Calculated properties

At the HSE06 level, Li₂SiSe₃ [#9] shows a calculated smallest direct gap of 3.617 eV.
According to MS-B86bl, Ti₃PbO [#221] (remark: doubtful) has a formation energy of -1.00 eV/atom.